Computed values

Q: What does RPBE//r²SCAN+rVV10 give for the reaction O-H* + La(iPrCp)3 → O-La(iPrCp)2* + iPrCpH (first ligand exchange) on α-cristobalite SiO2(101) surface with 4.9 single silanol groups/nm² (1.63 nm² surface cell) (remark: not checked against measurements)?
A: The adsorption energy before reaction (negative if bound) is 0.46 eV, the reaction energy (from the separated reactants to the separated products) is 0.21 eV, the reaction energy (from the separated reactants to the separated products, at the best site found) is -0.25 eV, the reaction energy (from the separated reactants to the adsorbed products, before desorption) is 0.42 eV and the desorption energy of the gaseous product is -0.21 eV.

Q: What does HSE06-D3(BJ)//r²SCAN+rVV10 give for the ligand transfer F* + Ga(NMe2)3 → NMe2* + GaF(NMe2)2, which hands NMe2 to a top Al atom (originally bonded to 6 F) on α-AlF3(01-12) at the hexacoordinated surface site (surface unit cell of 1.92 nm²) (remark: not checked against measurements)?
A: The adsorption energy before reaction (negative if bound) is -3.15 eV, the reaction energy (from the separated reactants to the separated products) is 0.59 eV, the reaction energy (from the separated reactants to the adsorbed products, before desorption) is -2.04 eV, the desorption energy of the gaseous product is 2.63 eV and the reaction energy (from the separated reactants to the separated products, in the surface's lowest form found) is 0.45 eV.

Q: What does rev-vdW-DF2//r²SCAN+rVV10 give for the etch step (*Si)2(*SiH)SiF + HF(g) → (*Si)(*SiH)SiF2 + *SiH (HF breaking the Si-Si back bond; doped with P; P in place of a subsurface Si, two bonds from the site) on Si(100)-2×1 with the dangling bond of every dimer atom saturated by one H (1.18 nm² supercell) (remark: not checked against measurements; a state is metallic, and so sensitive to the k-mesh)?
A: The adsorption energy before reaction (negative if bound) is -0.36 eV and the reaction energy (from the separated reactants to the product, at the best site found) is -0.74 eV.

Q: What does rev-vdW-DF2//r²SCAN+rVV10 give for the reaction N-H* + SiH2(NMe2)2 → N-SiH2(NMe2)* + HNMe2 (first ligand exchange) on β-Si3N4(0001) (NH2: 6.0/nm², NH: 6.0/nm²) (1.50 nm² surface cell) (remark: not checked against measurements)?
A: The adsorption energy before reaction (negative if bound) is -0.48 eV, the reaction energy (from the separated reactants to the separated products) is -0.31 eV, the reaction energy (from the separated reactants to the separated products, at the best site found) is -0.38 eV, the reaction energy (from the separated reactants to the adsorbed products, before desorption) is -0.53 eV and the desorption energy of the gaseous product is 0.22 eV.

Task: estimate the HSE06-D3(BJ)//r²SCAN+rVV10 with a ωB97M-V cluster correction result for the reaction Si2Cl6(g) + H* → SiCl3* + SiHCl3(g) (exchange with a surface group; the two bonds swap partners) at a surface Ge atom on Ge(110)-H surface (surface cell area 1.36 nm²) (remark: not checked against measurements).
Answer: adsorption energy before reaction (negative if bound) -0.48 eV, reaction energy (from the separated reactants to the separated products) -0.55 eV, reaction energy (from the separated reactants to the adsorbed products, before desorption) -1.00 eV and desorption energy of the gaseous product 0.44 eV

Task: estimate the r²SCAN+rVV10 result for the reaction B(C2H5)3(g) → B(C2H5)2* + C2H5* (dissociative adsorption; B(C2H5)2 goes to the Ga adatom and C2H5 to the Ga rest atom) at an adatom and the nearest rest atom (bare Ga and bare Ga) on clean Ga-adatom GaN(0001)-(2×2) surface (surface cell area 1.05 nm²) (remark: not checked against measurements).
Answer: adsorption energy before reaction (negative if bound) -0.91 eV and reaction energy (from the separated reactants to the product) -0.67 eV

Task: estimate the rev-vdW-DF2//r²SCAN+rVV10 result for the reaction O-H* + ZnEt2 → O-ZnEt* + C2H6 (first ligand exchange) on OH-terminated amorphous HfO2 (6.7 OH/nm²) (surface cell area 1.19 nm²) (remark: not checked against measurements; one patch of a glass that a learned potential made).
Answer: adsorption energy before reaction (negative if bound) -0.75 eV, reaction energy (from the separated reactants to the separated products) -1.64 eV, reaction energy (from the separated reactants to the separated products, at the best site found) -1.72 eV, reaction energy (from the separated reactants to the adsorbed products, before desorption) -1.87 eV and desorption energy of the gaseous product 0.23 eV

Task: estimate the HSE06-D3(BJ)//r²SCAN+rVV10 with a CCSD(T) cluster correction result for the etch step (*GeH)(*Si)2Si(OH) + HBr(g) → (*GeH)(*Si)2SiBr + H2O(g) (HBr replacing OH) on Si0.5Ge0.5(100) surface with OH on the Si atom and H on the Ge atom of every dimer, on alternating sides of the dimer row (initial d(Si–O) = 1.66 Å, d(Si–Si) = 2.35 and 2.36 Å, d(Si–Ge) = 2.47 Å at the reacting Si, 1.66 Å bond cleaved, 1.22 nm² supercell) (remark: not checked against measurements; one random arrangement of the alloy).
Answer: adsorption energy before reaction (negative if bound) -0.39 eV, reaction energy (from the separated reactants to the separated products) -0.36 eV, reaction energy (from the separated reactants to the adsorbed products, before desorption) -0.70 eV and desorption energy of the gaseous product 0.34 eV

Q: What does RPBE//r²SCAN+rVV10 give for the etch step HCl(g) → Cl (on 1 Ti) + H (on 1 O), with the surface's Ti-F formed (HCl splitting its H-Cl bond, starting over Ti and O) on fluorinated anatase TiO2(001) slab, terminal F density 4.7 nm⁻² (surface unit cell of 1.28 nm²) (remark: not checked against measurements)?
A: The adsorption energy before reaction (negative if bound) is 0.40 eV and the reaction energy (from the separated reactants to the product) is 0.25 eV.

Task: estimate the RPBE//r²SCAN+rVV10 result for the etch step *AlBr + HBr(g) → *AlBr-Br + H (on 1 Br) (HBr splitting its H-Br bond; once the site has reacted with 1 HBr) on bare a-Al2O3 (site Al initially bonded to O (1.71 Å), O (1.79 Å), O (1.82 Å) and Br (2.27 Å), 1.11 nm² cell) (remark: not checked against measurements; one patch of a glass that a learned potential made).
Answer: adsorption energy before reaction (negative if bound) -0.17 eV